DFT results

Formula & Symmetry & System & Method & Remark & Result \\
\hline
CaCu2GaGe & Imm2 & neutral Cu-on-Ge antisite, 25-atom cell & hybrid DFT (HSE06) & - & density of states within about 0.4 eV of the Fermi energy 0.333 states/eV per atom \\
LaCoBC & Cc & - & hybrid DFT (HSE06) & doubtful: the average over energy may be far from the value at the Fermi level itself, and can even change the other way & density of states within about 0.4 eV of the Fermi energy 0.357 states/eV per atom \\
Co5Cu2 & P3m1 & Ni substituting for Co (site 5 of 10), 10% Ni & DFT (r2SCAN) & - & density of states within about 0.4 eV of the Fermi energy 0.619 states/eV per atom; spin polarisation of the electronic states near the Fermi level -55.78 %; net magnetic moment of the simulation cell (spin only) 16.61 μB; maximum atom-resolved spin moment 1.900 μB \\
CeCr$_2$CSi$_2$ & P4/mmm, #123 & neutral Si on the C site, 24 atoms per supercell & DFT (PBEsol) & - & density of states within about 0.4 eV of the Fermi energy 1.202 states/eV per atom \\
ScCu$_5$ & F-43m, #216 & Ta substituting for Sc, 1 of 4 replaced & optPBE-vdW & - & density of states within about 0.4 eV of the Fermi energy 0.510 states/eV per atom \\
IrZn$_{15}$ & P-6m2, #187 & Ag substituting for Zn (site 1 of 5), 1 of 45 replaced & r2SCAN+SOC & - & density of states within about 0.4 eV of the Fermi energy 0.229 states/eV per atom \\
CrTi3C2N2 & P4mm & P substituting for C (next to 1 Cr and 5 Ti), 1 in 8 & DFT (PBEsol) & - & density of states within about 0.4 eV of the Fermi energy 0.333 states/eV per atom; spin polarisation of the electronic states near the Fermi level 3.93 %; net magnetic moment of the simulation cell (spin only) 0.146 μB; maximum atom-resolved spin moment 1.980 μB \\
platinum monoboride (PtB) & R-3m, #166 & Ga substituting for B, 1 of 14 replaced & hybrid DFT (HSE06) & - & density of states within about 0.4 eV of the Fermi energy 0.175 states/eV per atom \\
Y$_3$Cu$_8$Ga & Cm, #8 & Sc substituting for Y (next to 12 Cu, 1 Ga and 3 Y), 1 of 9 replaced & rev-vdW-DF2 & - & density of states within about 0.4 eV of the Fermi energy 0.562 states/eV per atom \\
AuPb$_3$ & I-42m, #121 & Si substituting for Pb (2-fold site), with 4.17% silicon & DFT (r2SCAN) & - & density of states within about 0.4 eV of the Fermi energy 0.457 states/eV per atom \\
Mg2Sc2Ag3Zn & P-4m2 & Cd substituting for Mg, 25% Cd & DFT (PBEsol) & - & density of states within about 0.4 eV of the Fermi energy 0.564 states/eV per atom \\
MoCuAl$_{10}$ & P-1, #2 & neutral B in an interstitial position, 36 atoms per supercell & DFT-LDA & - & density of states within about 0.4 eV of the Fermi energy 0.445 states/eV per atom \\
Sr$_2$AuZn$_3$ & Fmmm, #69 & neutral Au interstitial, 36 atoms per supercell & DFT (PBEsol) & - & density of states within about 0.4 eV of the Fermi energy 0.609 states/eV per atom \\
TiNb$_2$Ru$_3$ & P4/mmm, #123 & Ta substituting for Ti, 1 of 4 replaced & hybrid DFT (HSE06) & - & density of states within about 0.4 eV of the Fermi energy 0.741 states/eV per atom \\
h-TiAl$_2$ & - & Mn substituting for Ti, 1 of 12 replaced & DFT (r2SCAN) & - & density of states within about 0.4 eV of the Fermi energy 0.449 states/eV per atom; spin polarisation of the electronic states near the Fermi level 0.03 %; net magnetic moment of the simulation cell (spin only) 3.063 μB; maximum atom-resolved spin moment 3.377 μB \\
Ti$_5$Ge$_3$ & P6$_3$/mcm, #193 & Au substituting for Ge, 1 of 12 replaced & DFT (r2SCAN) & - & density of states within about 0.4 eV of the Fermi energy 0.707 states/eV per atom \\